First-principles data

formula  symmetry  system  theory  remark  surface energy [J/m²]
BiHfTi(0 1 0)  Pnma  film thickness 7.6 Å  r²SCAN+SOC  doubtful: it includes the strain energy of another functional's geometry  1.6